Simulation summary

Calculations on the surface reaction Ta(NH2)Cl4(a) → Ta(NH)Cl4(a) + H(a) on the N termination of ε-TaN(10-11) with rev-vdW-DF2 (remark: a lower path, on which other bonds change too, may exist; the barrier may be far too high, as the path may not begin at the reactant's lowest pose) yield a transition-state N–H bond length for the bond being broken of 1.42 angstrom, a TS imaginary mode frequency with a frozen slab (absolute value) of 1414 cm⁻¹, a q_ads(TS), net Bader charge of -0.86 e and a ΔE_ZPE‡ for the forward reaction of -0.16 eV.